Relaxed structures from a DFT study of these cases:
- a regular As-As bond with added O near the interface of Al2O3 on As-terminated GaAs(001)
- a regular As-As bond near the interface of Al2O3 on As-terminated GaAs(001)

They can include metastable forms and reference structures, such as a clean host or a free molecule. Learned potentials proposed many of the starting structures, and made any amorphous part.

A periodic cell (Al56As56Ga48H4O79, charge +1, net moment 1 μB), relaxed in r2SCAN:
243
Lattice="11.3358 0 0 0 11.3358 0 -0.0883 -0.3394 31.3893" pbc="T T T"
As 9.622 3.465 0.049
As 3.635 3.5 0.272
As 1.114 6.517 0.27
As 7.564 7.327 0.298
As 0.878 0.41 0.381
H 0.051 5.465 0.536
As 10.342 10.022 0.553
As 4.864 10.16 0.739
As 6.577 0.589 0.917
Ga 8.595 5.293 1.391
Ga 11.174 2.524 1.613
Ga 2.715 5.268 1.678
Ga 5.394 2.677 1.752
Ga 0.051 8.077 1.806
Ga 5.913 8.189 1.864
Ga 2.768 11.03 1.881
Ga 8.593 10.942 2.068
As 7.085 3.984 2.986
As 4.253 6.741 3.017
As 1.327 3.856 3.136
As 9.856 6.688 3.111
As 1.455 9.493 3.241
As 4.136 1.172 3.28
As 9.947 1.169 3.275
As 7.162 9.543 3.435
Ga 8.426 2.582 4.549
Ga 5.661 5.338 4.472
Ga 11.29 5.302 4.537
Ga 2.892 8.074 4.584
Ga 0.012 10.986 4.611
Ga 5.626 11.042 4.638
Ga 2.72 2.558 4.664
Ga 8.564 8.053 4.7
As 7.069 1.127 5.995
As 9.873 3.931 5.995
As 4.237 3.967 5.971
As 1.419 6.69 5.967
As 7.039 6.692 6.019
As 4.242 9.556 6
As 9.95 9.562 6.031
As 1.375 1.077 6.055
Ga 5.635 2.532 7.382
Ga 11.273 2.503 7.432
Ga 2.828 5.335 7.431
Ga 8.476 5.311 7.423
Ga 0.046 8.14 7.39
Ga 5.663 8.159 7.424
Ga 2.828 10.985 7.4
Ga 8.492 11.006 7.397
As 4.24 1.086 8.785
As 1.391 3.917 8.837
As 7.06 3.902 8.82
As 9.923 6.748 8.781
As 1.436 9.56 8.805
As 7.079 9.591 8.828
As 9.877 1.079 8.856
As 4.237 6.76 8.856
Ga 2.82 2.472 10.212
Ga 5.68 5.33 10.227
Ga -0.025 5.362 10.237
Ga 8.525 8.152 10.198
Ga 0.012 10.966 10.189
Ga 5.647 11.031 10.219
Ga 8.436 2.496 10.262
Ga 2.831 8.194 10.264
As 1.412 1.036 11.613
As 4.269 3.884 11.606
As 9.845 3.966 11.628
As 7.113 6.747 11.629
As 9.955 9.546 11.608
As 7.024 1.082 11.695
As 1.392 6.793 11.667
As 4.24 9.638 11.665
Ga 11.265 2.471 12.904
Ga 2.865 5.334 12.948
Ga 5.724 8.221 12.978
Ga 8.527 10.955 12.961
Ga 5.612 2.515 13.146
Ga 8.464 5.352 13.139
Ga -0.012 8.193 13.138
Ga 2.824 11.025 13.125
As 1.423 3.847 14.215
As 9.872 1.086 14.323
As 4.336 6.744 14.323
As 7.202 9.525 14.417
As 4.149 1.143 14.623
As 7.035 3.931 14.594
As 9.91 6.761 14.591
As 1.374 9.663 14.588
Ga 0.014 5.123 15.68
Ga 2.884 8.091 15.717
Ga 5.92 11.131 15.72
Ga 11.278 -0.101 15.926
Ga 8.473 2.374 15.866
Ga 2.611 2.646 15.975
Ga 5.501 5.318 15.964
Ga 8.581 8.238 16.087
As 4.632 9.372 16.834
As 1.948 6.107 16.913
As 10.246 3.523 17.16
As 9.534 10.17 17.172
As 3.703 4.396 17.393
As 7.042 1.105 17.453
As 0.797 1.685 17.453
H 5.91 2.17 17.462
As 7.148 6.599 17.481
O 3.83 10.443 17.987
H 1.447 6.464 18.292
Al 8.812 5.11 18.599
Al 9.975 9.858 19.455
Al 4.195 10.317 19.648
O 9.785 6.045 19.714
Al 6.379 7.384 19.7
O 10.844 8.332 19.956
O 5.029 8.743 20.034
O 8.282 4.209 20.101
O 5.337 0.31 20.191
O 2.198 7.469 20.245
O 8.332 10.105 20.16
O 2.489 10.34 20.236
O 2.7 1.925 20.31
O 5.481 3.254 20.448
O 5.108 6.259 20.446
Al 1.134 9.06 20.423
Al 7.223 0.087 20.469
O 0 10.652 20.475
Al 1.427 0.546 20.592
O 8.231 1.55 20.63
Al 4.43 1.811 20.628
O 0.364 4.589 20.654
Al 3.915 7.548 20.715
O 0.237 1.947 20.754
Al 7.249 3.041 20.839
O 2.847 4.651 20.843
Al 1.549 5.879 20.83
O 7.733 7.695 20.785
Al 9.578 7.384 20.922
Al 1.539 3.238 21.012
Al 9.909 4.713 20.991
Al 4.598 4.707 21.171
Al 9.954 1.624 21.386
Al 7.84 9.167 21.908
O 9.672 3.248 22.136
O 9.713 6.029 22.198
O 9.575 8.854 22.171
O 1.016 9.016 22.198
O 7.195 10.862 22.221
O 1.769 0.596 22.397
O 4.373 1.729 22.394
O 1.311 6.341 22.54
O 3.731 7.716 22.45
Al 10.884 10.075 22.456
O 10.097 0.355 22.573
O 7.001 2.909 22.619
O 4.857 4.554 22.885
O 4.18 10.255 22.89
O 1.491 3.433 22.951
Al 3.429 0.39 23.099
Al 2.044 7.892 23.055
O 6.65 8.458 23.169
Al 4.915 8.797 23.28
Al 5.443 2.617 23.486
Al 8.544 3.05 23.486
Al 1.357 1.799 23.667
Al 7.503 0.199 23.84
Al 1.304 5.051 23.759
Al 9.521 5.926 23.935
O 11.182 10.293 24.245
O 8.619 1.535 24.294
O 5.991 0.937 24.399
O 8.469 4.509 24.409
O 8.74 7.388 24.48
Al 10.037 0.388 24.605
O 2.768 1.136 24.566
Al 4.596 5.067 24.629
O 2.756 5.62 24.622
O 8.645 10.39 24.625
O -0.045 1.78 24.67
O 11.086 5.366 24.681
O 2.055 8.489 24.7
Al 6.72 7.656 24.847
O 4.936 3.326 24.98
O 4.907 8.244 24.953
O 6.27 5.932 25.062
Al 9.11 8.863 25.394
Al 0.769 9.5 25.458
Al 3.476 8.999 25.847
Al 7.486 4.898 25.885
Al 5.598 0.368 26.041
O 4.244 10.591 25.972
Al 2.851 0.543 26.251
O 7.546 8.506 26.289
O 10.72 8.717 26.339
Al 2.727 6.027 26.423
O 1.907 10.339 26.441
O 10.285 0.488 26.544
Al -0.041 1.971 26.464
O 4.146 5.04 26.52
Al 10.809 5.126 26.527
O 8.98 5.634 26.636
O 1.699 1.877 26.848
Al 4.719 3.384 26.76
O 4.454 1.514 26.876
O 6.99 0.06 26.951
O 10.588 3.468 26.992
O 6.545 3.825 26.992
O 1.131 5.604 26.989
O 3.161 7.679 26.998
Al 7.68 8.388 28.015
Al 11.095 8.66 28.16
Al 10.312 0.287 28.317
O 3.741 3.151 28.446
Al 8.824 5.666 28.418
O 7.391 6.72 28.495
Al 1.731 2.364 28.593
O 9.376 8.58 28.649
Al 6.936 0.134 28.671
O 11.189 1.76 28.718
O 10.544 5.522 28.675
O 1.038 7.612 28.718
O 0.183 10.32 28.694
Al 4.44 1.399 28.787
Al 6.811 3.568 28.766
Al 2.957 7.702 28.794
O 8.478 4.026 28.896
Al 1.04 5.733 28.939
O 5.134 -0.24 29.004
O 6.233 1.928 29.018
O 2.656 0.879 29.074
Al 10.525 3.53 29.079
O 2.907 5.888 29.092
O 8.783 -0.017 29.15
O 1.047 3.888 29.168
O 7.069 9.518 29.246
O 4.833 7.775 29.314
O 5.656 4.849 29.427
O 2.949 9.425 29.392
Al 1.75 10.732 29.568
Al 3.899 4.484 29.657
Al 4.775 9.538 29.745
Al 6.096 6.559 29.761
Al 8.761 9.692 30.003
H 6.854 0.427 30.849

A periodic cell (Al56As56Ga48H4O79), relaxed in r2SCAN:
243
Lattice="11.3358 0 0 0 11.3358 0 -0.0883 -0.3394 31.3893" pbc="T T T"
As 9.623 3.469 0.052
As 3.633 3.528 0.27
As 1.117 6.533 0.271
As 7.534 7.303 0.319
As 0.867 0.401 0.383
H 0.049 5.477 0.504
As 10.319 10.022 0.556
As 4.847 10.152 0.742
As 6.556 0.587 0.924
Ga 8.567 5.277 1.409
Ga 11.153 2.518 1.634
Ga 2.696 5.269 1.697
Ga 5.37 2.675 1.766
Ga 0.029 8.065 1.821
Ga 5.888 8.173 1.881
Ga 2.746 11.016 1.896
Ga 8.567 10.937 2.083
As 7.062 3.969 3.017
As 4.226 6.736 3.055
As 9.83 6.676 3.132
As 1.307 3.849 3.161
As 4.113 1.162 3.296
As 9.924 1.159 3.301
As 1.429 9.482 3.263
As 7.134 9.534 3.455
Ga 5.635 5.325 4.509
Ga 8.399 2.566 4.591
Ga 11.261 5.29 4.572
Ga 2.858 8.065 4.628
Ga 11.321 10.971 4.645
Ga 2.696 2.541 4.695
Ga 8.535 8.04 4.728
Ga 5.595 11.03 4.674
As 7.038 1.112 6.04
As 4.21 3.949 6.01
As 9.842 3.921 6.042
As 1.384 6.678 6.014
As 4.206 9.55 6.048
As 1.351 1.057 6.091
As 7.012 6.68 6.057
As 9.921 9.546 6.068
Ga 5.602 2.516 7.442
Ga 0.005 8.123 7.45
Ga 8.461 10.985 7.448
Ga 11.245 2.478 7.473
Ga 2.794 5.312 7.478
Ga 8.437 5.299 7.486
Ga 5.63 8.144 7.47
Ga 2.788 10.967 7.474
As 4.208 1.073 8.854
As 9.851 1.057 8.904
As 1.358 3.885 8.883
As 7.019 3.889 8.891
As 4.202 6.742 8.898
As 9.882 6.736 8.852
As 1.384 9.539 8.883
As 7.048 9.568 8.88
Ga 2.781 2.456 10.294
Ga 8.417 2.474 10.32
Ga 5.625 5.32 10.306
Ga 11.269 5.319 10.289
Ga 8.481 8.14 10.29
Ga 2.79 8.152 10.329
Ga 11.288 10.943 10.288
Ga 5.623 11.009 10.285
As 1.373 1.011 11.695
As 4.209 3.887 11.697
As 9.814 3.938 11.702
As 1.355 6.722 11.72
As 7.069 6.724 11.716
As 9.878 9.542 11.731
As 4.204 9.607 11.709
As 7.016 1.059 11.752
Ga 11.228 2.447 13.001
Ga 2.776 5.281 13.104
Ga 5.666 8.201 13.061
Ga 8.455 10.961 13.143
Ga 5.613 2.512 13.173
Ga 8.425 5.318 13.234
Ga 11.283 8.118 13.17
Ga 2.795 10.981 13.194
As 1.328 3.79 14.407
As 4.288 6.73 14.427
As 9.839 1.117 14.473
As 4.187 1.135 14.605
As 1.363 9.534 14.591
As 7.061 9.516 14.567
As 7.002 3.884 14.683
As 9.887 6.718 14.659
Ga 11.203 5.036 15.895
Ga 2.866 8.044 15.872
Ga 5.742 11.086 15.902
Ga 11.264 11.076 15.897
Ga 2.707 2.557 16.026
Ga 5.468 5.297 16.026
Ga 8.495 2.449 16.073
Ga 8.518 8.199 16.11
O 2.508 10.746 16.921
As 1.897 6.036 17.012
As 4.037 9.84 17.178
As 9.493 10.123 17.165
As 1.507 0.867 17.447
As 10.115 3.581 17.487
As 3.688 4.352 17.456
As 7.033 6.687 17.512
As 7.05 1.022 17.555
H 5.922 2.085 17.711
H 1.439 6.357 18.42
Al 8.707 5.215 18.586
Al 10.051 9.842 19.413
Al 4.3 10.229 19.565
O 9.752 6.12 19.683
Al 6.432 7.381 19.757
O 10.934 8.333 19.953
O 5.325 0.293 20.104
O 5.125 8.724 20.125
O 8.427 10.134 20.139
O 2.584 10.346 20.078
O 8.197 4.348 20.154
O 2.274 7.508 20.237
Al 7.291 0.133 20.293
Al 1.47 0.608 20.35
O 2.742 2.015 20.253
O 5.492 3.247 20.422
Al 1.222 9.093 20.373
O 0.071 10.665 20.405
O 5.162 6.24 20.465
O 8.271 1.612 20.566
Al 4.452 1.799 20.575
O 0.262 1.994 20.61
O 0.371 4.649 20.615
Al 3.975 7.526 20.737
Al 7.258 3.076 20.817
O 2.858 4.705 20.815
Al 1.56 5.932 20.78
O 7.787 7.742 20.81
Al 1.549 3.288 20.94
Al 9.902 4.767 20.92
Al 9.628 7.427 20.919
Al 4.607 4.689 21.139
Al 9.995 1.677 21.289
Al 7.905 9.246 21.867
O 9.703 3.284 22.072
O 7.224 10.928 22.124
O 1.783 0.627 22.248
O 9.763 6.063 22.171
O 9.646 8.914 22.15
O 1.114 9.083 22.151
O 4.405 1.703 22.346
Al 10.973 10.144 22.373
O 10.163 0.417 22.496
O 1.331 6.385 22.504
O 3.786 7.694 22.468
O 7.019 2.913 22.595
O 1.494 3.452 22.88
O 4.859 4.525 22.856
O 4.153 10.239 22.888
Al 3.406 0.385 23.001
Al 2.089 7.922 23.017
O 6.702 8.533 23.168
Al 4.959 8.818 23.258
Al 5.455 2.61 23.446
Al 8.578 3.071 23.422
Al 1.351 1.798 23.547
Al 1.32 5.068 23.694
Al 7.527 0.231 23.755
Al 9.549 5.942 23.894
O 8.65 1.555 24.234
O 11.239 10.35 24.181
O 6.023 0.942 24.363
O 8.501 4.521 24.369
Al 10.065 0.417 24.525
O 2.739 1.117 24.481
O 8.763 7.397 24.455
O -0.023 1.816 24.597
Al 4.609 5.06 24.589
O 11.111 5.375 24.644
O 2.768 5.61 24.585
O 8.677 10.419 24.558
O 2.073 8.493 24.672
Al 6.75 7.672 24.818
O 4.942 8.255 24.934
O 4.954 3.32 24.951
O 6.293 5.94 25.022
Al 9.127 8.892 25.34
Al 0.793 9.531 25.401
Al 7.51 4.901 25.84
Al 3.499 9.004 25.807
O 4.257 10.602 25.928
Al 5.619 0.37 25.995
Al 2.862 0.551 26.177
O 7.581 8.524 26.264
O 10.74 8.757 26.285
Al -0.005 1.998 26.377
Al 2.739 6.035 26.376
O 1.923 10.352 26.407
O 10.322 0.523 26.495
O 4.158 5.044 26.486
Al 10.832 5.125 26.477
O 9.002 5.631 26.611
Al 4.737 3.389 26.727
O 4.465 1.516 26.836
O 1.718 1.88 26.813
O 6.996 0.058 26.927
O 10.624 3.473 26.956
O 6.565 3.836 26.959
O 1.144 5.618 26.962
O 3.179 7.684 26.965
Al 7.717 8.404 27.991
Al 11.125 8.689 28.105
Al 10.34 0.325 28.267
O 3.767 3.156 28.421
Al 8.844 5.661 28.391
O 7.427 6.738 28.492
Al 6.949 0.137 28.644
Al 1.731 2.365 28.563
O 9.415 8.604 28.614
Al 4.449 1.398 28.746
O 11.212 1.779 28.728
Al 6.824 3.572 28.734
O 10.558 5.517 28.676
O 1.05 7.625 28.679
O 0.199 10.346 28.662
Al 2.97 7.711 28.76
O 8.494 4.023 28.874
Al 1.054 5.744 28.905
O 5.146 -0.24 28.991
O 6.244 1.93 28.986
O 8.813 0.02 29.105
O 2.666 0.893 29.067
Al 10.55 3.542 29.078
O 1.074 3.901 29.146
O 2.919 5.901 29.075
O 7.119 9.54 29.225
O 4.85 7.795 29.289
O 5.67 4.859 29.393
O 2.947 9.433 29.374
Al 3.912 4.491 29.634
Al 1.754 10.749 29.557
Al 6.111 6.57 29.743
Al 4.76 9.55 29.742
Al 8.813 9.737 29.952
H 6.844 0.415 30.856

A periodic cell (Al56As56Ga48H4O79, charge +2), relaxed in r2SCAN:
243
Lattice="11.3358 0 0 0 11.3358 0 -0.0883 -0.3394 31.3893" pbc="T T T"
As 10.127 4.002 0.207
As 3.6 3.516 0.273
As 1.154 6.553 0.288
As 7.525 7.34 0.325
As 0.861 0.402 0.386
H 11.294 5.247 0.388
As 10.319 10.017 0.56
As 4.834 10.153 0.738
As 6.542 0.575 0.927
Ga 8.499 5.409 1.554
Ga 11.281 2.473 1.708
Ga 5.344 2.663 1.749
Ga 2.708 5.278 1.693
Ga 0.041 8.065 1.811
Ga 5.876 8.199 1.887
Ga 2.752 11.023 1.898
Ga 8.563 10.922 2.074
As 7.051 3.954 3.003
As 4.233 6.747 3.043
As 1.358 3.868 3.202
As 9.861 6.717 3.184
As 4.121 1.163 3.3
As 9.909 1.172 3.273
As 1.441 9.486 3.252
As 7.142 9.539 3.457
Ga 5.647 5.345 4.497
Ga 8.416 2.587 4.584
Ga 11.284 5.296 4.59
Ga 2.876 8.075 4.613
Ga 0.005 10.991 4.617
Ga 2.74 2.552 4.716
Ga 5.616 11.041 4.663
Ga 8.549 8.08 4.753
As 7.062 1.124 6.014
As 9.862 3.925 6.025
As 4.248 3.968 6.002
As 1.414 6.693 5.995
As 7.031 6.689 6.038
As 4.23 9.555 6.018
As 1.363 1.074 6.069
As 9.947 9.584 6.055
Ga 5.636 2.526 7.416
Ga 0.039 8.145 7.417
Ga 5.652 8.153 7.448
Ga 2.817 10.981 7.423
Ga 8.484 11.01 7.431
Ga 11.268 2.495 7.462
Ga 2.826 5.333 7.46
Ga 8.466 5.309 7.456
As 4.232 1.081 8.797
As 1.386 3.912 8.85
As 7.055 3.897 8.843
As 9.913 6.75 8.795
As 1.43 9.559 8.824
As 7.069 9.587 8.839
As 9.87 1.076 8.878
As 4.231 6.757 8.874
Ga 2.817 2.468 10.231
Ga 8.515 8.147 10.221
Ga 0.005 10.961 10.214
Ga 5.637 11.021 10.238
Ga 8.432 2.487 10.29
Ga 5.673 5.321 10.251
Ga -0.027 5.358 10.255
Ga 2.829 8.191 10.287
As 1.409 1.032 11.62
As 4.263 3.874 11.617
As 9.84 3.959 11.637
As 7.109 6.734 11.637
As 9.948 9.537 11.619
As 7.011 1.072 11.706
As 1.389 6.788 11.674
As 4.236 9.633 11.682
Ga 11.266 2.466 12.916
Ga 2.864 5.327 12.961
Ga 5.722 8.202 12.993
Ga 8.517 10.941 12.975
Ga 2.82 11.027 13.142
Ga 5.597 2.496 13.168
Ga 8.458 5.336 13.156
Ga -0.007 8.191 13.154
As 1.414 3.849 14.217
As 9.855 1.084 14.32
As 4.327 6.737 14.327
As 7.188 9.516 14.422
As 4.144 1.133 14.639
As 7.027 3.91 14.602
As 9.914 6.743 14.583
As 1.383 9.653 14.592
Ga 0.024 5.125 15.697
Ga 2.964 8.163 15.746
Ga 5.82 11.029 15.758
Ga -0.045 -0.102 15.901
Ga 8.458 2.35 15.884
Ga 2.612 2.644 15.972
Ga 5.498 5.312 15.964
Ga 8.561 8.196 16.069
As 1.96 6.138 16.895
As 4.731 9.245 16.98
As 9.586 10.1 17.138
As 10.253 3.5 17.154
As 7.04 1.029 17.437
As 0.798 1.671 17.437
As 3.69 4.399 17.382
H 5.923 2.101 17.516
As 7.163 6.563 17.465
O 3.839 10.441 17.99
H 1.443 6.444 18.285
Al 8.826 5.097 18.572
Al 9.977 9.866 19.439
Al 4.195 10.331 19.643
O 9.789 6.048 19.684
Al 6.364 7.42 19.652
O 10.846 8.342 19.942
O 8.29 4.21 20.081
O 5.041 8.778 20.098
O 8.341 10.117 20.137
O 5.335 0.33 20.183
O 2.203 7.49 20.235
O 2.486 10.356 20.238
O 2.697 1.939 20.292
Al 7.22 0.098 20.419
O 5.479 3.267 20.429
O 5.103 6.275 20.413
Al 1.138 9.073 20.407
O -0.007 10.664 20.462
Al 1.427 0.556 20.571
O 8.233 1.557 20.612
Al 4.427 1.825 20.606
O 0.365 4.599 20.634
O 0.237 1.955 20.737
Al 3.918 7.563 20.71
O 7.726 7.708 20.746
Al 7.248 3.047 20.811
O 2.845 4.666 20.823
Al 1.548 5.895 20.796
Al 9.568 7.389 20.884
Al 1.54 3.25 20.981
Al 9.909 4.717 20.962
Al 4.598 4.724 21.139
Al 9.953 1.63 21.363
Al 7.832 9.174 21.87
O 9.678 3.254 22.119
O 9.703 6.037 22.164
O 9.564 8.857 22.154
O 1.012 9.029 22.185
O 7.187 10.867 22.187
O 1.767 0.602 22.381
O 4.366 1.738 22.377
O 3.732 7.71 22.449
Al 10.873 10.076 22.429
O 1.307 6.355 22.513
O 10.093 0.362 22.56
O 7 2.919 22.595
O 1.492 3.442 22.927
O 4.852 4.557 22.861
O 4.157 10.252 22.932
Al 2.043 7.904 23.032
Al 3.425 0.402 23.081
O 6.656 8.462 23.157
Al 4.92 8.795 23.261
Al 5.441 2.634 23.455
Al 8.542 3.056 23.456
Al 1.355 1.809 23.633
Al 1.308 5.059 23.715
Al 7.493 0.205 23.802
Al 9.514 5.934 23.891
O 11.162 10.287 24.23
O 8.61 1.542 24.273
O 5.985 0.938 24.38
O 8.474 4.515 24.389
O 8.743 7.383 24.478
Al 10.024 0.391 24.562
O 2.761 1.153 24.553
O -0.047 1.784 24.639
Al 4.597 5.073 24.598
O 11.082 5.369 24.644
O 2.754 5.617 24.599
O 8.63 10.401 24.612
O 2.051 8.481 24.689
Al 6.722 7.663 24.831
O 4.913 8.248 24.943
O 4.966 3.341 24.965
O 6.267 5.938 25.049
Al 9.111 8.874 25.369
Al 0.766 9.5 25.432
Al 3.48 8.997 25.823
Al 7.483 4.899 25.852
Al 5.597 0.369 26.017
O 4.235 10.594 25.983
Al 2.844 0.538 26.226
O 7.555 8.499 26.287
O 10.719 8.723 26.329
Al -0.033 1.972 26.412
Al 2.722 6.038 26.384
O 1.89 10.346 26.425
O 10.282 0.511 26.537
O 4.131 5.037 26.51
Al 10.807 5.133 26.459
O 8.978 5.605 26.638
Al 4.724 3.39 26.737
O 6.982 0.064 26.944
O 4.458 1.523 26.864
O 1.687 1.865 26.852
O 10.614 3.476 26.974
O 6.557 3.839 26.991
O 1.117 5.624 26.962
O 3.157 7.681 26.988
Al 7.696 8.379 28.009
Al 11.101 8.676 28.138
Al 10.309 0.31 28.304
O 3.739 3.148 28.445
Al 8.825 5.633 28.415
O 7.415 6.71 28.522
Al 1.746 2.37 28.584
O 9.388 8.595 28.646
Al 6.932 0.128 28.657
Al 6.82 3.56 28.75
O 10.541 5.51 28.688
O 1.031 7.614 28.714
O 0.178 10.338 28.692
Al 4.444 1.396 28.765
O 11.159 1.784 28.761
Al 2.955 7.703 28.782
O 8.513 3.974 28.933
Al 1.04 5.738 28.888
O 5.135 -0.24 29.008
O 6.239 1.927 29.024
Al 10.546 3.548 28.956
O 2.657 0.885 29.083
O 1.055 3.899 29.132
O 2.899 5.891 29.094
O 8.782 0.012 29.156
O 7.083 9.517 29.24
O 4.836 7.774 29.31
O 5.665 4.84 29.429
O 2.944 9.426 29.387
Al 3.899 4.486 29.646
Al 1.749 10.737 29.553
Al 4.766 9.537 29.737
Al 6.093 6.555 29.761
Al 8.774 9.712 29.98
H 6.823 0.401 30.858

A periodic cell (Al56As56Ga48H4O79), relaxed in r2SCAN:
243
Lattice="11.3358 0 0 0 11.3358 0 -0.0883 -0.3394 31.3893" pbc="T T T"
As 9.632 3.471 0.056
As 3.646 3.524 0.268
As 1.13 6.532 0.276
As 7.551 7.311 0.306
As 0.884 0.404 0.384
H 0.065 5.477 0.524
As 10.337 10.022 0.55
As 4.868 10.153 0.74
As 6.579 0.587 0.922
Ga 8.592 5.285 1.405
Ga 11.18 2.519 1.623
Ga 2.72 5.271 1.693
Ga 5.396 2.68 1.756
Ga 0.053 8.072 1.819
Ga 5.915 8.18 1.878
Ga 2.774 11.021 1.889
Ga 8.597 10.939 2.081
As 7.093 3.97 3.009
As 4.261 6.734 3.048
As 9.861 6.678 3.129
As 1.338 3.846 3.155
As 4.147 1.164 3.289
As 9.961 1.159 3.296
As 1.464 9.484 3.255
As 7.169 9.534 3.452
Ga 5.674 5.325 4.502
Ga 8.439 2.57 4.579
Ga 11.298 5.291 4.563
Ga 2.898 8.067 4.616
Ga 0.03 10.972 4.638
Ga 2.736 2.543 4.688
Ga 8.573 8.042 4.724
Ga 5.635 11.034 4.663
As 7.086 1.11 6.028
As 4.257 3.944 6.003
As 9.887 3.917 6.033
As 1.432 6.674 6
As 4.254 9.546 6.035
As 1.404 1.051 6.087
As 7.058 6.675 6.052
As 9.97 9.542 6.059
Ga 5.659 2.514 7.43
Ga 0.06 8.118 7.437
Ga 8.517 10.987 7.432
Ga 11.299 2.476 7.459
Ga 2.846 5.312 7.463
Ga 8.49 5.297 7.478
Ga 5.68 8.144 7.458
Ga 2.852 10.965 7.466
As 9.947 6.724 8.842
As 4.282 1.066 8.85
As 9.911 1.053 8.89
As 1.418 3.878 8.866
As 7.081 3.879 8.882
As 4.261 6.734 8.886
As 1.452 9.528 8.865
As 7.11 9.565 8.861
Ga 2.851 2.457 10.273
Ga 8.487 2.47 10.312
Ga -0.001 5.304 10.28
Ga 5.688 5.312 10.29
Ga 2.853 8.142 10.317
Ga 8.545 8.138 10.265
Ga 0.027 10.938 10.259
Ga 5.715 11.01 10.282
As 1.443 1.012 11.666
As 4.278 3.878 11.685
As 9.89 3.92 11.704
As 1.425 6.699 11.711
As 7.147 6.709 11.688
As 9.957 9.536 11.694
As 4.287 9.596 11.682
As 7.121 1.05 11.766
Ga -0.029 2.426 13.006
Ga 5.757 8.192 13.028
Ga 2.85 5.265 13.108
Ga -0.018 8.082 13.131
Ga 2.885 10.991 13.138
Ga 5.698 2.514 13.153
Ga 8.496 5.309 13.221
Ga 8.609 10.969 13.154
As 1.403 3.765 14.419
As 4.372 6.733 14.399
As 10.028 1.067 14.547
As 1.447 9.503 14.49
As 7.192 9.496 14.505
As 4.268 1.119 14.573
As 7.086 3.872 14.67
As 9.953 6.704 14.66
Ga 2.907 8.064 15.792
Ga 5.878 11.074 15.801
Ga 11.269 5.022 15.902
Ga 2.813 2.537 16.023
Ga 5.549 5.304 16.006
Ga 0.172 10.961 15.965
Ga 8.585 2.419 16.061
Ga 8.591 8.198 16.115
As 1.97 6.053 16.97
As 4.324 9.641 17.032
As 9.606 10.128 17.146
As 3.76 4.364 17.435
As 1.725 0.824 17.535
As 7.087 1.022 17.505
As 10.137 3.606 17.497
As 7.045 6.725 17.506
H 5.966 2.091 17.6
O 3.367 -0.184 17.811
H 1.561 6.415 18.378
Al 8.685 5.224 18.587
Al 9.988 9.86 19.436
Al 4.149 10.348 19.36
O 9.711 6.127 19.696
Al 6.333 7.472 19.725
O 5.27 0.326 20.05
O 10.854 8.349 19.968
O 8.169 4.339 20.137
O 5.028 8.817 20.078
O 8.35 10.152 20.116
O 2.506 10.307 20.137
O 2.189 7.511 20.244
Al 7.202 0.138 20.298
O 2.692 2.008 20.281
Al 1.422 0.593 20.414
O 5.446 3.282 20.423
O 5.075 6.311 20.439
Al 1.142 9.088 20.404
O -0.002 10.676 20.442
O 8.203 1.611 20.568
Al 4.412 1.822 20.569
O 0.214 1.988 20.633
O 0.327 4.653 20.63
Al 3.9 7.624 20.713
Al 7.21 3.091 20.818
O 2.812 4.701 20.811
Al 1.522 5.93 20.807
O 7.707 7.762 20.789
Al 9.859 4.773 20.93
Al 9.552 7.436 20.923
Al 1.503 3.287 20.952
Al 4.564 4.743 21.131
Al 9.936 1.675 21.296
Al 7.826 9.253 21.861
O 9.653 3.288 22.074
O 7.157 10.936 22.126
O 9.703 6.072 22.177
O 9.561 8.925 22.151
O 1.023 9.072 22.181
O 1.74 0.632 22.286
O 4.38 1.709 22.343
Al 10.891 10.144 22.394
O 10.095 0.424 22.515
O 1.293 6.386 22.524
O 3.724 7.733 22.454
O 6.977 2.934 22.598
O 4.822 4.566 22.849
O 1.455 3.461 22.896
Al 3.375 0.409 23.021
Al 2.035 7.934 23.032
O 4.093 10.253 23.004
O 6.652 8.536 23.171
Al 4.909 8.819 23.268
Al 5.418 2.623 23.448
Al 8.534 3.083 23.429
Al 1.316 1.814 23.575
Al 1.289 5.074 23.712
Al 7.481 0.243 23.755
Al 9.514 5.955 23.904
O 8.601 1.571 24.247
O 11.171 10.35 24.199
O 5.983 0.956 24.373
O 8.471 4.532 24.379
Al 10.013 0.431 24.543
O 2.719 1.155 24.5
O 8.732 7.411 24.464
O -0.064 1.82 24.615
Al 4.582 5.083 24.587
O 2.739 5.621 24.595
O 8.623 10.434 24.569
O 11.077 5.384 24.654
O 2.026 8.495 24.69
Al 6.713 7.685 24.825
O 4.925 3.345 24.947
O 4.901 8.249 24.943
O 6.268 5.952 25.028
Al 9.093 8.909 25.345
Al 0.752 9.542 25.409
Al 7.483 4.916 25.848
Al 3.465 9.019 25.81
Al 5.594 0.379 26.008
O 4.231 10.609 25.975
Al 2.838 0.567 26.188
O 7.546 8.538 26.269
O 10.704 8.766 26.301
Al -0.039 2.003 26.396
Al 2.715 6.05 26.383
O 1.884 10.376 26.399
O 10.281 0.533 26.513
O 4.136 5.062 26.492
Al 10.806 5.136 26.485
O 8.979 5.641 26.62
Al 4.713 3.406 26.725
O 4.446 1.537 26.84
O 1.689 1.895 26.82
O 6.975 0.074 26.938
O 10.6 3.484 26.974
O 6.541 3.849 26.964
O 1.119 5.629 26.969
O 3.15 7.7 26.974
Al 7.691 8.414 27.994
Al 11.098 8.694 28.117
Al 10.315 0.327 28.283
O 3.747 3.17 28.424
Al 8.823 5.674 28.4
O 7.403 6.747 28.49
Al 1.709 2.375 28.567
O 9.386 8.61 28.626
Al 6.93 0.154 28.654
Al 4.432 1.415 28.75
O 11.19 1.784 28.734
Al 6.803 3.586 28.737
O 10.538 5.529 28.686
O 1.028 7.635 28.694
O 0.181 10.352 28.67
Al 2.952 7.722 28.768
O 8.473 4.036 28.887
Al 1.035 5.753 28.909
O 5.13 -0.22 29.004
O 6.228 1.946 28.995
O 8.79 0.018 29.124
O 2.648 0.904 29.061
Al 10.531 3.551 29.075
O 2.901 5.91 29.077
O 1.055 3.909 29.151
O 7.086 9.541 29.234
O 4.834 7.797 29.297
O 5.653 4.872 29.401
O 2.941 9.443 29.378
Al 3.896 4.503 29.634
Al 1.744 10.755 29.551
Al 6.098 6.579 29.746
Al 4.762 9.557 29.737
Al 8.782 9.73 29.97
H 6.87 0.413 30.855
